Calculated properties

Cs2K2NiO4 (Cm) / HSE06 / mean distance from Cs to its 4 nearest neighbours 2.892 Å / mean distance from K to its 4 nearest neighbours 2.777 Å